Simulation summary

GaN (101̄0) face with all top gallium sites singly occupied by NH₂ and all top nitrogen sites singly occupied by hydrogen, O atom (in ClMoO2; bonded to Mo) of the adsorbed product of the step N-H* + MoO2Cl2 → N-MoO2Cl* + HCl, coverage 1.01 × 10¹⁴ cm⁻² by r2SCAN+rVV10 (remark: the product may have lower forms) → O–Mo bond length 1.69 angstrom, vertical distance above the highest heavy atom of the adsorbate-free surface 2.7 angstrom
InGaZnO₄ in the amorphous phase, O atom (bonded to 1 Ga and 3 Zn; 3.35 Å from the defect) at an O vacancy (charge +2; the missing O was bonded to 3 In and 1 Zn; nearest metals In at 2.2 Å, In at 2.4 Å, Zn at 2.5 Å, In at 2.5 Å and Zn at 3.1 Å) by LAK on r2SCAN geometries (remark: such values missed their lab check; a learned potential made the glass) → ¹⁷O C_Q -2.37 MHz
gaseous BMe(NMe2)2, name: bis(dimethylamino)(methyl)borane by binary-encounter-Bethe (BEB) theory on Hartree-Fock orbitals with an ωB97M-V threshold (remark: not checked against measurements) → electron-impact total ionization cross section (TICS) at 50 eV 18.8 Å², electron-impact total ionization cross section (TICS) at 70 eV 20.1 Å², electron-impact total ionization cross section (TICS) at 100 eV 19.7 Å², electron-impact total ionization cross section (TICS) at 200 eV 15.7 Å², electron-impact total ionization cross section (TICS) at 500 eV 9.22 Å², electron-impact total ionization cross section (TICS) at 1000 eV 5.59 Å²
diamond cubic Si, C–Ge complex (Cᵢ–Ge_Si), charge +1, spin 1/2, about Cs symmetry, nucleus: Si with 4 Si at 2.29 to 2.36 Å, 3.39 Å from the atom with the most spin, mean of 2 alike by DD-PBE0 on HSE06 geometries (remark: sensitive to the k-mesh) → integrated spin magnetization in the atom's Voronoi volume 0.037 electrons
clean (0001) surface of cobalt, reaction [C5H7O2]* + Ru(tmm)(CO)3 → [C5H7O2]Ru(tmm)(CO)2* + CO (Ru(tmm)(CO)3 = tricarbonyl(trimethylenemethane)ruthenium) at a full inhibitor layer of acetylacetone (enol) (bound by Hacac → C5H7O2* + ½ H2; 2.7 per nm²), less one molecule per cell,, 1.47 nm² surface unit cell by optB88-vdW//r2SCAN+rVV10 (remark: not checked against measurements; other bonds change too) → reaction energy with the products still adsorbed, referenced to the separated reactants -1.16 eV, overall energy change of reaction from isolated reactants to isolated products -0.27 eV
C_O in the TiN(001)/m-ZrO₂(010)/TiN(001) stack with 5.5 excess O per nm², in m-ZrO₂, 10.0 Å from the outermost atomic plane of the electrode at interface 1, coordinated by 3 Zr, 9.2×10¹³ cm⁻² by LAK (remark: one site in one model; a lone defect's would differ; not checked against measurements) → E_form at the electrode E_F vs. graphite and molecular O₂ 9.05 eV
gaseous InMeF(dmp), name: (3-dimethylaminopropyl)fluoro(methyl)indium by B2GP-PLYP-D3(BJ)//ωB97X-D3(BJ) (remark: not checked against measurements) → IP_vert 8.68 eV, adiabatic ionization energy 7.65 eV
amorphous SiO2, one He atom by PBE0-D3(BJ) on r2SCAN+rVV10 geometries (remark: not checked against measurements; a learned potential made the glass) → median permeation activation energy E_P (5 cells, maximum along the most favorable pathway through the glass, measured from the free gas) 0.17 eV, migration barrier from the lowest-energy site to the highest saddle point on the most favorable path through the glass, median across 5 simulation cells 0.22 eV
wurtzite ZnO with Cd on 50% of the cation sites, stress-free, one quasi-random Zn24Cd24O48 cell by r2SCAN+rVV10 (remark: the gap is narrow, which makes responses unsure) → mean Born effective charge of Zn, ⊥ c 2.20 e, average Born effective charge of Zn, ∥ c 2.20 e, mean Born effective charge of Cd, ⊥ c 2.28 e, average Born effective charge of Cd, ∥ c 2.28 e, mean Born effective charge of O, ⊥ c -2.24 e, average Born effective charge of O, ∥ c -2.24 e
NaCl-type ScS, r2SCAN-relaxed structure by r²SCAN → Sharvin conductance per unit area through the (001) plane 0.801 ×10¹⁵ S/m², Sharvin conductance per unit area through the (110) plane 0.881 ×10¹⁵ S/m², Sharvin conductance per unit area through the (111) plane 0.915 ×10¹⁵ S/m²
bare Ru(0001), reaction HfCl4 → HfCl3* + Cl* at a full inhibitor layer of HCOOH (bound by HCOOH → CHO2* + ½ H2; 7.6 per nm²), 1.57 nm² cell, gas at 10 Pa by transition-state theory on r2SCAN+rVV10 (remark: not checked against measurements; from a constrained structure, not a true saddle; the inhibitors move aside, over an unknown barrier; with estimated vibrations) → log₁₀ of the Arrhenius prefactor for the surface reaction starting from the adsorbed state, in s⁻¹, at 250 °C 13.1, log10(k/s⁻¹) from the adsorbed state at 250 °C -0.2
one Ti atom on free-standing monolayer 1H-MoSe2 with a vacancy of one Mo and three of its Se neighbours (cut from the upper face), at the transition state for passing through by r2SCAN+rVV10 → sheet distortion energy (E_dist) 1.51 eV
bond cleavage in SiH₃SiH* to yield SiH₃* and SiH* on the Si-terminated TiSi(210) slab (bulk cell with b < c < a) by r2SCAN+rVV10//rev-vdW-DF2 (remark: not checked against measurements) → energy of reaction with all species adsorbed separately 0.20 eV
Sc adatom on a free-standing 1H-NbS₂ monolayer with a V_S2 column vacancy (top and bottom S of the same column missing) by r2SCAN+rVV10 on rev-vdW-DF2 geometries (remark: this method missed its lab check; noisy, as this method makes the sheet falsely magnetic) → E_TS (through-sheet penetration, free atom = 0) -4.44 eV, relative energy of the pass-through transition state (zero: adatom on pristine sheet) 2.25 eV
(0001) surface of fluorinated α-Al₂O₃, 10.2 F atoms/nm², ligand transfer F* + TiCl4 → Cl* + TiFCl3, which hands Cl to a top Al atom (originally bonded to 2 O and 2 F), surface unit cell of 1.37 nm² by HSE06-D3(BJ)//r2SCAN+rVV10 (remark: not checked against measurements; the starting site has a lower form) → energy of adsorption before the reaction step (negative if bound) -0.92 eV, ΔE_r from isolated reactants to desorbed products -0.06 eV, reaction energy with products still adsorbed, relative to the separated reactants -1.05 eV, energy to desorb the gaseous product 0.99 eV
cubic Ir [Fm3̄m], Ir-site Ga impurity at the 60° dislocation (b = 1/2⟨110⟩), Burgers vector b = 1/2⟨110⟩, ξ = ⟨110⟩, glide on (111), linear defect density of 1 per 8.1 Å by PBEsol → distance between Ga and its closest neighboring atom at the core 2.6 angstrom, Löwdin charge on Ga at the dislocation core -0.75 e, distance of the lowest-energy site from the dislocation core centre 4.2 angstrom, excess Voronoi volume of its most stable site in the clean dislocation core 8.2 %
thermal ALD cycle NbF₅ → purge → SiH₃N(CH₃)₂ → purge for NbSi₂ on the Si-terminated (101̄2) surface of NbSi₂, doses: 10 Pa for 2 s then 100 Pa for 10 s, with 5 s purges by a mean-field microkinetic model on r2SCAN+rVV10//rev-vdW-DF2 (worse than guessing on published processes) (remark: this model missed its lab check; some by-products' volatility is assumed; saturation is unsure, as dense layers rebuild the surface; self-limited growth, with solid C favoured; the amount may depend on the film's assumed reach) → net GPC (Nb, 300 °C) 12 atoms/nm², net GPC (Si, 300 °C) 24 atoms/nm², net GPC (Nb, 400 °C) 11 atoms/nm², net GPC (Si, 400 °C) 23 atoms/nm²
clean TiN(100), bis(tert-butylimido)bis(dimethylamido)molybdenum adsorbed on a full inhibitor layer of trimethoxy(propyl)silane (bound by Si(nPr)(OMe)3 → SiC5H13O2* + CH3O*; 1.7 per nm²), 1.78 nm² surface unit cell by r2SCAN+rVV10 (remark: its electronic state is in doubt) → d_min(H_molecule–H_inhibitor) 2.11 angstrom, Mo height of the precursor above the pristine layer's top heavy atom 3.4 angstrom, net Bader charge on the adsorbed molecule 0.01 e
gaseous WHCl, name: chlorohydridotungsten by binary-encounter-Bethe (BEB) theory on Hartree-Fock orbitals with an ωB97M-V threshold (remark: not checked against measurements; Hartree-Fock's electronic state may differ from DFT's) → electron collisional ionisation rate coefficient in a Maxwellian plasma with kT_e = 2 eV 4.9e-16 m³/s, electron collisional ionisation rate coefficient in a Maxwellian plasma with kT_e = 3 eV 3.3e-15 m³/s, electron collisional ionisation rate coefficient in a Maxwellian plasma with kT_e = 5 eV 1.8e-14 m³/s, electron collisional ionisation rate coefficient in a Maxwellian plasma with kT_e = 10 eV 8e-14 m³/s
gas-phase oxygen atom transfer (OAT) reaction of MoO₃ with CO forming MoO₂ and CO₂ by transition-state theory with Eckart tunneling on PBE0-D3(BJ)//ωB97X-D3(BJ) (remark: the same calculation in ωB97M-V missed its lab check on rates; in ωB97M-V at 300 °C it's limited by the products' separation, so only an upper bound; part of the path wasn't followed, so the barrier may be higher; needs a change of spin, so may be far slower; overstated, as the saddle lies below the reactants; the pair may be trapped as a complex) → log10 k (k in cm³ molecule⁻¹ s⁻¹, 100 °C, singlet path, high-pressure limit) -9.4, log10 k (k in cm³ molecule⁻¹ s⁻¹, 200 °C, singlet path, high-pressure limit) -9.4, log10 k (k in cm³ molecule⁻¹ s⁻¹, 300 °C, singlet path, high-pressure limit) -9.4, log10 k (k in cm³ molecule⁻¹ s⁻¹, 400 °C, singlet path, high-pressure limit) -9.4
bare W(100), one impact of a neutral 8 eV He atom, incident along the normal, on a line that passes 0.53 Å from W at the top and 1.73 Å from W 1.5 Å below the top, slab at 0 K, depths below the host's highest atom, negative above it by r2SCAN molecular dynamics (remark: one trajectory, not a mean) → depth of the incident particle at 0.7 fs -3.47 angstrom, depth of the incident particle at 4 fs -2.82 angstrom, depth of the incident particle at 7.3 fs -2.17 angstrom, depth of the incident particle at 10.7 fs -1.52 angstrom, depth of the incident particle at 13.8 fs -1.12 angstrom, depth of the incident particle at 16.5 fs -1.19 angstrom
SiF₄ adsorbed on the clean p(2×2) Si₀.₅Ge₀.₅(100) surface with buckled dimers, adsorbed without dissociation, 0.82/nm² by rev-vdW-DF2//r2SCAN+rVV10 (remark: the same calculation in r2SCAN+rVV10 missed its lab check; one random arrangement of the alloy; at best metastable, as a reacted form is lower in r2SCAN+rVV10) → adsorption energy (negative if bound) -0.26 eV
bare Ru(0001) versus methylated amorphous SiO2 (a model of SiOCH), with 2.8 Si-CH3 and 1.4 OH per nm², initial uptake of tricarbonyl(2,3-dimethylbutadiene)ruthenium after the inhibitor (dimethylamino)trimethylsilane (100 Pa; a layer with a one-molecule gap in each cell wherever it stays, which leaves SiOCH with none), precursor at 10 Pa by transition-state theory on r2SCAN+rVV10 (no better than guessing on published processes) (remark: this method missed its lab check on sticking probabilities; first steps on ideal surfaces, not a film's selectivity; one patch of a glass that a learned potential made; the limits are for a further step that takes 1 s or no time; the slab may have a lower form; this approach missed its lab check on selectivity; uptake on Ru(0001) may be too high; uptake on SiOCH may be too low) → lower bound on log10 of the ratio of uptake rates, Ru(0001) to SiOCH, at 250 °C 12.0, lower bound on log10 of the ratio of uptake rates, Ru(0001) to SiOCH, at 350 °C 11.1, upper limit of the log10 uptake-rate ratio Ru(0001)/SiOCH at 250 °C 13.6, upper limit of the log10 uptake-rate ratio Ru(0001)/SiOCH at 350 °C 13.7
cubic Cu [Fm3̄m], (111)[112̄] shear superimposed on a constant hydrostatic tensile stress of 2 GPa, other stress components relaxed, stress and strain relative to the hydrostatic state by RPBE → shear stress (true) at 15.8% applied shear strain 1.85 GPa, shear stress (true) at 17.5% applied shear strain 1.78 GPa, shear stress (true) at 21% applied shear strain 1.51 GPa
GeO₂ on (001) germanium (model 2), mean line of the regular Ge atoms inside the amorphous GeO2 in a stack by HSE06 ΔSCF (remark: one small model of the interface; includes this model's interface dipole) → Ge 2p binding energy shift relative to the average inside the Ge layer 2.24 eV
β-Si₃N₄(0001) with surface group densities of 6.0 nm⁻² (OH) and 6.0 nm⁻² (NH), reaction Ru(chd)(CO)3 → Ru(chd)(CO)2* + CO (Ru(chd)(CO)3 = tricarbonyl(1,3-cyclohexadiene)ruthenium), 1.50 nm² surface unit cell by HSE06-D3(BJ)//r2SCAN+rVV10 (remark: not checked against measurements; the slab has a lower form) → reaction energy with the products still adsorbed, referenced to the separated reactants 0.68 eV, overall energy change of reaction from isolated reactants to isolated products 0.83 eV, ΔE_des (gaseous product) 0.15 eV
bare TiSi₂(001) in the C54 phase, reaction [C4H9S]* + MoCl5 → Cl* + [C4H9S]MoCl4 at a full inhibitor layer of butanethiol (bound by BuSH → C4H9S* + H*; 5.1 per nm²), 1.57 nm² periodic slab, gas held at 10 Pa by transition-state theory on r2SCAN+rVV10 (remark: not checked against measurements; each molecule is taken to wait as the bound ion; other bonds change too; the slab has a lower form; with estimated vibrations) → Arrhenius activation energy for desorption of the gaseous product at 400 °C 1.59 eV, lg(A/s⁻¹), desorption of the gaseous product, T = 400 °C 21.2, common logarithm of k_des in s⁻¹ for the volatile product at 400 °C 9.3
layer of Cl adatoms on the (111) surface of Rh, 1.01 nm² surface supercell by RPBE//rev-vdW-DF2 (remark: a forced packing, past saturation) → average formation energy per adsorbate at a coverage of 12.9 nm⁻², relative to gas-phase Cl₂ -0.41 eV
the reaction SiI3N(C(CH3)(NCH(CH3)2))(CH(CH3)2)* → iPr-amd* + SiI3* on Ni/Si-terminated NiSi(111), iPr-amd: N,N'-diisopropylacetamidinate by RPBE//rev-vdW-DF2 (remark: not checked against measurements; a lower, chelated state may have been missed) → energy of reaction with all species adsorbed separately -1.80 eV
zinc-blende InP [F4̄3m], interstitial O atom, charge state q = 0 by r2SCAN + T-matrix and Boltzmann transport (remark: this method missed its lab check; rough, as an atom is too loosely held to be harmonic) → n_defect for a 10% reduction in κ_L at 300 K 2.9e+18 cm^-3, n_defect for a 50% reduction in κ_L at 300 K 5e+19 cm^-3
CH₃CH₂C_ad → CH₃CHC_ad + H_ad on Al-terminated γ-TiAl (110) by rev-vdW-DF2 (remark: not checked against measurements) → energy of reaction with all species adsorbed separately -0.03 eV
SiO₂ on polar-face GaN, N atom (bonded to 1 H at 1.01 Å and 3 Ga at 1.95 to 1.96 Å; bonded to the added H; 3.5 Å into the GaN from the interface at the N face (000-1) of GaN) at interstitial H (charge +1; 2.5 Å into the GaN from the interface at the N face (000-1) of GaN) in a stack by HSE06 ΔSCF (remark: atoms' shifts narrowly missed their lab check; one small model of the interface) → ΔE_B(N 1s) with respect to the mean E_B inside the GaN without the defect 1.32 eV